Within BEEF-vdW, a Va_Cr^× center in MnCrNb2 (P4/mmm) (32-atom host supercell) is found to have a density of states within about 0.4 eV of the Fermi level of 0.833 states/eV per atom.
The (10-10) surface plane of Cu6La2Sr (P6/mmm) (12.8 Å slab) was studied in r2SCAN, where its mean distance to the nearest neighbour equals 2.664 Å, its distance between the film's outermost nuclei equals 10.63 Å and its shortest distance between two atoms equals 2.442 Å.
Within PBEsol, the (100) surface plane of Sc2BaAs2 (I4/mmm) (8.8 Å slab) is found to have a surface energy of 1.1 J/m².
Within r²SCAN+D4, a Ga_Zn center in ZnBeTe2 (I-42d) (1/8 substitution) (remark: doubtful) is found to have a net spin moment of the cell of 0.111 μB and a largest spin moment on one atom of 0.030 μB.
Within r²SCAN+rVV10, a Si_Cu^× center (next to 2 Cu and 1 Si) in Cu4Ca3Si2 (C2/m) (27-atom host supercell) is found to have a density of states within about 0.4 eV of the Fermi level of 0.397 states/eV per atom.
Within MACE-MPA-0 (machine-learned potential), PtRu2W (Cmcm) is found to have an elastic Debye temperature of 420.8 K.
Within r2SCAN, a Cu_In^× center in InCu (P63/mmc) (24-atom host supercell) is found to have a density of states within about 0.4 eV of the Fermi level of 0.339 states/eV per atom.
Within r2SCAN, a Va_Cd^× center in Hg2CdTe3 (Pmm2) (24-atom host supercell) is found to have a mean outward shift of the defect site's first shell of neighbours of -0.233 Å and a largest shift of a host atom of 0.285 Å.
Within r2SCAN, GaBaLiP2 (C2/m) is found to have a volume of 22 Å³ per atom.
Within r²SCAN+SOC, a Ta_Zr center (8-fold site) in D88 Zr5Si3 (1/20 substitution) is found to have a density of states within about 0.4 eV of the Fermi level of 0.482 states/eV per atom.
A neutral Ti vacancy (site 3 of 3) in Ti3GaC (Cmmm) (30-atom cell, from the pure elements) was studied in MACE-MPA-0 (machine-learned potential), where its defect formation energy equals 2.7 eV.
Within vdW-DF-cx, a Va_Mg^× center in Cu3NiMg2 (R-3m) (24-atom host supercell) is found to have a density of states within about 0.4 eV of the Fermi level of 0.425 states/eV per atom.